{"compound": "adsorbate-free rutile-type SnO2(110)", "system": "ordered monolayer of the alcohol C18H38O (R-OH → RO* + H*, R = octadecyl, H* on a surface anion), molecules packed at 3.11 per nm², 2 to a cell", "method": "rev-vdW-DF2", "remark": "this kind of calculation missed its lab check; sensitive to the slab's thickness; such changes were mostly too negative", "Φ_coated − Φ_uncoated (step in E_vac at zero band bending) [eV]": -1.20}
{"compound": "bare RuAl(110)", "system": "ordered monolayer of the alkyne C12H5F17 (R-C≡CH → RCC* + ½ H2, R = 1H,1H,2H,2H-perfluorodecyl), 2.66 molecules per nm², 1 per cell", "method": "optB88-vdW on rev-vdW-DF2 geometries", "remark": "this kind of calculation missed its lab check; r2SCAN+rVV10's magnetism here may be an artefact; such changes were mostly too negative; noisy by about 0.05 eV", "ΔΦ [eV]": 0.66}
{"compound": "adsorbate-free Cu(111) surface", "system": "ordered monolayer of the alcohol C10H5F17O (R-OH → RO* + ½ H2, R = 1H,1H,2H,2H-perfluorodecyl), molecules packed at 3.04 per nm², 1 to a cell", "method": "optB88-vdW on rev-vdW-DF2 geometries", "remark": "this kind of calculation missed its lab check; such changes were mostly too negative; noisy by about 0.05 eV", "ΔΦ [eV]": -0.17}
{"compound": "bare Al(111)", "system": "ordered monolayer of the phosphonic acid C7H9O3P (R-PO(OH)2 → RPO3H* + ½ H2, R = benzyl), 4.15 molecules per nm², 2 per cell", "method": "r2SCAN+rVV10 on rev-vdW-DF2 geometries", "remark": "this kind of calculation missed its lab check; such changes were mostly too negative; a thicker slab binds a little more weakly", "ΔΦ [eV]": -1.72}
{"compound": "bare Ni(111)", "system": "ordered monolayer of the phosphonic acid C12H27O3P (R-PO(OH)2 → RPO3H* + ½ H2, R = dodecyl), 3.85 molecules per nm², 1 per cell", "method": "rev-vdW-DF2", "remark": "this kind of calculation missed its lab check; such changes were mostly too negative", "ΔΦ [eV]": -1.15}
{"compound": "(001) face of bare monoclinic ZrO2", "system": "ordered monolayer of the phosphonic acid C10H6F17O3P (R-PO(OH)2 → RPO3H* + H*, R = 1H,1H,2H,2H-perfluorodecyl, H* on a surface anion), molecules packed at 3.73 per nm², 1 to a cell", "method": "optB88-vdW on rev-vdW-DF2 geometries", "remark": "this kind of calculation missed its lab check; such changes were mostly too negative; the surface may rebuild to a lower form", "Φ_coated − Φ_uncoated (step in E_vac at zero band bending) [eV]": 0.43}
{"compound": "clean (10-10) facet of AlN", "system": "ordered monolayer of the sulfonic acid C8H18O3S (R-SO3H → RSO3* + H*, R = octyl, H* on a surface anion), molecules packed at 2.59 per nm², 2 to a cell", "method": "r2SCAN+rVV10 on rev-vdW-DF2 geometries", "remark": "this kind of calculation missed its lab check; such changes were mostly too negative", "Φ_coated − Φ_uncoated (step in E_vac at zero band bending) [eV]": -0.29}